Simulation summary

gas-phase reaction MoOCl4 + Si(NH2)(OSiH3)3 → MoO(NHSi(OSiH3)3)Cl3 + HCl, second reactant: a molecular model of an amino group on oxide; surface modeled: silicon oxynitride by ωB97M-V//ωB97X-D3(BJ) (remark: not checked against measurements) => H(TS) − H(separated reactants) at 298 K on the singlet (S = 0) surface 15.7 kJ mol⁻¹
gas-phase dissociative electron attachment e⁻ + SiMeCl → SiCl⁻ + CH3 by ωB97M-V//ωB97X-D3(BJ) (remark: not checked against measurements) => thermochemical threshold at 0 K 2.09 eV
free-standing HfO2 slab (parent phase: polar orthorhombic Pca21, orientation: (001), cation layers: 8), polar axis [001], positive face: F⁻ added, negative face: O → F, 1 each per 26 Å² by r2SCAN on r2SCAN+rVV10 geometries (remark: not checked against measurements; rough, as the bare film leaves this phase) => reaction energy per pair of surface charges added to the bare film, consuming HF and releasing H2O (negative = favorable) -1.147 eV
gas-phase dissociative electron attachment e⁻ + IrMe2 → IrMe + CH3⁻ by PBE0-D3(BJ)//ωB97X-D3(BJ) (remark: not checked against measurements) => thermochemical threshold at 0 K 2.76 eV
gaseous TeH(OMe), name: hydrido(methoxo)tellurium by binary-encounter-Bethe (BEB) theory on Hartree-Fock orbitals with an ωB97M-V threshold (remark: not checked against measurements) => electron-impact TICS at 10 eV 0.391 Å², electron-impact TICS at 12 eV 0.981 Å², electron-impact TICS at 15 eV 2.16 Å², electron-impact TICS at 20 eV 4.16 Å², electron-impact TICS at 30 eV 6.99 Å², electron-impact TICS at 50 eV 9.12 Å²
LaScO3 (perovskite), biaxially strained (001) film, ε = 0%, Pnma structure by r2SCAN+rVV10 (remark: not checked against measurements) => average bond length dav of La 2.518 Å, smallest nearest-neighbor distance around La 2.380 Å, effective co-ordination number of lanthanum 6.6, maximum La displacement from the ideal position 0.26 Å, average bond length dav of Sc 2.099 Å, smallest nearest-neighbor distance around Sc 2.090 Å
amorphous SiO2 dried to 1.4 free OH per nm², with strained Si atoms exposed, reaction MoO2Cl2 → MoO2Cl2* (in which the surface's O-Si bond parts) at a full inhibitor layer of (dimethylamino)trimethylsilane (bound by SiMe3(NMe2) → SiC3H9* + C2H6N*; 0.7 per nm²), A = 1.45 nm², P = 10 Pa by transition-state theory on HSE06-D3(BJ)//r2SCAN+rVV10 (remark: not checked against measurements; an unconfirmed saddle; one patch of a glass that a learned potential made; the product can fall back, so it assumes a further step that takes 1 s; the slab has a lower form; with estimated vibrations) => lg(r_net / s⁻¹) per site, competing pathways excluded, T = 250 °C -0.5, lg(r_net / s⁻¹) per site, competing pathways excluded, T = 400 °C -1.4, lg(r_net / s⁻¹) per site, competing pathways excluded, T = 550 °C -3.5
indium nitride (InN) (P6_3mc), As substituting for N at the I2 intrinsic stacking fault on (0001), in the q = 0 charge state by DFT (r2SCAN) (remark: not checked against measurements) => segregation energy at the site closest to the fault plane (negative = bound) -0.145 eV, Δγ per 1% of sites (dilute random solution estimate) -1.9 mJ/m²
cubic gallium arsenide, V_Ga–H_i complex, charge 0, spin 1, about Cs symmetry, nucleus: Ga with 4 As at 2.45 to 2.47 Å, 2.45 Å from the atom with the most spin, mean of 2 alike by hybrid DFT (HSE06) (remark: the ground state is unsure) => ∫(ρ↑ − ρ↓) dV over the atom's Voronoi cell 0.019 electrons, s contribution to the site's PAW-sphere spin magnetisation -0.003 electrons, site-projected net spin of p character (PAW sphere) 0.009 electrons, d contribution to the site's PAW-sphere spin magnetisation 0.009 electrons
wurtzite cadmium selenide, Fe_Cd defect by hybrid DFT (HSE06) => nearest-neighbor Fe-Se distance (charge state +1) 2.44 Å, displacement of Fe from the lattice site in charge state +1 0.02 Å, nearest-neighbor Fe-Se distance (charge state 0) 2.51 Å, displacement of Fe from the lattice site in charge state 0 0.02 Å
AlEt3 adsorbed on bare Pt(111), intact molecule, surface coverage 0.94 nm^-2 by vdW-DF2 (remark: the same calculation in r2SCAN+rVV10 missed its lab check; counts from the monomer, though the vapour can be largely dimers; at best metastable, as a reacted form is lower in r2SCAN+rVV10) => Ead (negative values indicate attraction to the surface) -0.91 eV
the gas-phase dissociative ionization e⁻ + PtOF2 → PtF2⁺ + O + 2 e⁻ by ωB97M-V//ωB97X-D3(BJ) (remark: not checked against measurements) => thermochemical threshold at 0 K 13.63 eV
electron-impact fragmentation of ScCl3(OH2) gas into the anion ScCl3⁻ and the cation H2O⁺ by B2GP-PLYP-D3(BJ)//ωB97X-D3(BJ) (remark: not checked against measurements) => thermochemical threshold at 0 K 11.96 eV
ordered Sc0.125Al0.875N (Cm), Fe_i defect, ordered alloy by hybrid DFT (HSE06) (remark: a lower state may be missing; this method missed its lab check) => q_max (stable charge states) 3 e, lowest stable charge state -1 e
α-aluminum oxide (R-3c), Sr_Al defect, q = -1, Sr relaxed off-site, no electron–phonon scattering, defect density 1e20 cm⁻³ by PBEsol (partly with r2SCAN force constants) + T-matrix and Boltzmann transport (remark: the same calculation in r2SCAN missed its lab check on dopants that give free carriers; the defect's scattering is probably a little low) => average phonon-defect scattering rate at 2 THz due to force-constant changes only 0.69 ns⁻¹, average phonon-defect scattering rate at 3 THz due to force-constant changes only 3.7 ns⁻¹, average phonon-defect scattering rate at 4 THz due to force-constant changes only 15 ns⁻¹, average phonon-defect scattering rate at 6 THz due to force-constant changes only 150 ns⁻¹, average phonon-defect scattering rate at 8 THz due to force-constant changes only 150 ns⁻¹, average phonon-defect scattering rate at 12 THz due to force-constant changes only 210 ns⁻¹
zinc-blende Si0.5Ge0.5 (F-43m), B_Ge–Sb_Si complex, ordered alloy, lowest-energy configuration for each charge state by hybrid DFT (HSE06) (remark: not checked against measurements) => Ω_rel at q = 0 -8.9 Å^3, formation energy sensitivity to equibiaxial tensile strain in the (001) plane for the defect with charge 0, ∂E_form/∂ε 61 meV/%, lowest slope of formation energy vs. tensile strain among defect orientations, uniaxial stress along [110], charge 0 23 meV/%, maximum ∂E_form/∂ε over orientations, uniaxial tension along [110] with lateral relaxation, charge state 0 35 meV/%
CHNH2(ads) → CHNH(ads) + H(ads) on RhAl(110) with mixed Al/Rh termination by RPBE//rev-vdW-DF2 (remark: not checked against measurements) => reaction energy at infinite separation of the adsorbed species -0.12 eV
WCl6* + Si* -> WCl5* + SiCl* on W (110) by harmonic transition-state theory on RPBE//rev-vdW-DF2 (remark: the path may rise further; only an estimate, as no saddle converged) => log₁₀(k1/s⁻¹), forward step, per site with θ = 1 for each adsorbed reactant, T = 200 °C 8.0, log₁₀(k1/s⁻¹), forward step, per site with θ = 1 for each adsorbed reactant, T = 300 °C 8.7, log₁₀(k1/s⁻¹), forward step, per site with θ = 1 for each adsorbed reactant, T = 400 °C 9.2, log10 of the reverse reaction rate per site in s⁻¹ at unit coverages and 300 °C -16.2
atomic H adsorbed on Ni/Si-terminated NiSi(111) precovered with 1.9 acac per nm², 1.54 nm² cell, acac: acetylacetonate by rev-vdW-DF2 (remark: this method missed its lab check on clean surfaces) => E_f [reference species: H2(g)] -0.58 eV
pre-reaction complex of the gas-phase silylation ScBr3 + Si2H6 → Sc(SiH3)Br2 + SiH3Br, singlet state by ωB97X-D3(BJ) => scissile Sc–Br bond distance 2.44 Å, MBO(Sc–Br) for the bond broken during the reaction 1.01, length of the Si-Si bond cleaved in the reaction 2.33 Å, Si–Si Mayer bond order (breaking bond) 0.93, separation of the scandium and silicon atoms between which the reaction forms a bond 2.89 Å, Mayer bond order for the scandium–silicon bond established in the course of the reaction 0.29
clean Co(0001), reaction [C5H7O2]* + Hf(NMe2)4 → NMe2* + [C5H7O2]Hf(NMe2)3* (Hf(NMe2)4 = tetrakis(dimethylamido)hafnium) at a full inhibitor layer of acetylacetone (enol) (bound by Hacac → C5H7O2* + ½ H2; 2.7 per nm²), A = 1.47 nm² per cell by optB88-vdW//r2SCAN+rVV10 (remark: not checked against measurements; other bonds change too) => reaction energy with the products still adsorbed, referenced to the separated reactants 0.62 eV
electron-impact ion-pair formation from gas-phase SOF2 giving SOF⁺ and F⁻ by CCSD(T)//ωB97X-D3(BJ) (remark: not checked against measurements) => thermochemical threshold at 0 K 10.36 eV
a-In–Ga–Zn–O with cation ratio In:Ga:Zn = 2:1:2, O atom (bonded to 1 In, 1 Ga and 1 Zn; 2.72 Å from the defect) at an O vacancy holding two H (charge +2; as one H on metal and a hydroxyl; the missing O was bonded to 2 In, 1 Ga and 1 Zn; nearest metals Zn at 1.9 Å, In at 2.2 Å, Ga at 2.4 Å, In at 2.6 Å and Zn at 3.2 Å) by HSE06 on r2SCAN geometries (remark: such values missed their lab check; a learned potential made the glass) => nuclear quadrupole coupling constant C_Q of ¹⁷O 4.60 MHz
MoSi2 (I4/mmm), free-standing 0.56 nm diameter [100] nanowire, 6 atoms per repeat, as Mo2Si4 by PBEsol on rescaled r2SCAN geometries (remark: this method missed its lab check on elements' work functions; partly reconstructed from the ideal cut) => workfunction ϕ 4.29 eV
symmetric Σ5 [001] tilt grain boundary on the (310) plane of CsCl-type RuAl containing Co in place of Ru, GB solute coverage = 1.18 atoms nm⁻² by DFT (r2SCAN) => nearest-neighbor Co-Al distance (shortest) 2.36 Å, nearest-neighbor Co-Ru distance (shortest) 2.50 Å, q_Bader(Co solute) -0.25 e, expansion normal to the boundary relative to the clean boundary -0.02 Å, magnetic moment of the Co solute 1.86 μB
polar orthorhombic (Pca21) ZrO2 with Pb on 9.38% of the cation sites and compensating vacancies on 4.69% of the O sites, fully relaxed, single Zr29Pb3O61 SQS by hybrid DFT (HSE06) (remark: not checked against measurements) => mean high-frequency relative permittivity 4.78
L12 PdCu3 (Pm-3m), geometry optimized at the r²SCAN level by DFT (r2SCAN) => product of bulk resistivity and electron mean free path, ρ₀λ, for constant mean free path 8.09 ×10⁻¹⁶ Ω m²
copper (Cu) (Fm-3m), close-packed step with a triangular microfacet (type B) between (111) terraces, one atomic layer in height, derived from (331) without reconstruction, steps separated by terraces of width 5.1 Å by DFT-PBEsol (remark: the same calculation in r2SCAN+rVV10 missed its lab check) => energy to form one repeat length of step edge 316 meV, step energy per unit length 125.2 meV/Å
the reaction SiH* → H* + Si* on Mo(110) precovered with 14.3 Si per nm², 1.12 nm² cell by harmonic transition-state theory on optB88-vdW//rev-vdW-DF2 (remark: the same calculation in rev-vdW-DF2 missed its lab check on clean surfaces' barriers; the surface itself rearranges) => log10 kf(200 °C) in s⁻¹ 10.5, log10 kf(300 °C) in s⁻¹ 10.9, log10 kf(400 °C) in s⁻¹ 11.2
amorphous MoO3 with an OH density of 4.1 nm⁻², as a model of native Mo oxide, reaction [C4H9S]* + Hf(NMe2)4 → NMe2* + [C4H9S]Hf(NMe2)3 (Hf(NMe2)4 = tetrakis(dimethylamido)hafnium) at a full inhibitor layer of butanethiol (bound by BuSH + OH* → C4H9S* + H2O; 4.1 per nm²), less one molecule per cell,, A = 1.46 nm² per cell by rev-vdW-DF2//r2SCAN+rVV10 (remark: not checked against measurements; in the adsorbed product the ligand only bridges to the surface; one patch of a glass that a learned potential made) => reaction energy with the products still adsorbed, referenced to the separated reactants -0.03 eV
β-silicon nitride (P6_3/m), vanadium at the Si position, total magnetic moment 0 μB for q = +1 and 1 μB for q = 0 by HISS (remark: such values missed their lab check) => ΔE_rel at q = +1, initial geometry q = 0 0.78 eV, Huang–Rhys factor for lattice relaxation after the charge-state change 0 → +1, evaluated in charge state +1 8.0, effective vibrational quantum ħΩ at charge +1 along the generalized coordinate Q between charge states +1 and 0 89 meV, ΔE_rel at q = 0, initial geometry q = +1 0.80 eV, Huang–Rhys factor for lattice relaxation after the charge-state change +1 → 0, evaluated in charge state 0 8.3, effective vibrational quantum ħΩ at charge 0 along the generalized coordinate Q between charge states +1 and 0 89 meV
isolated neutral He–Cd atom pair, lowest-energy state found, with respect to the isolated atoms by scalar-relativistic MP2 (remark: not checked against measurements) => interaction energy ΔE_int at 0.07 Å 11192.7 eV, interaction energy ΔE_int at 0.1 Å 6494.6 eV, interaction energy ΔE_int at 0.125 Å 4480.1 eV, interaction energy ΔE_int at 0.15 Å 3254.5 eV, interaction energy ΔE_int at 0.2 Å 1926.9 eV, interaction energy ΔE_int at 0.25 Å 1253.4 eV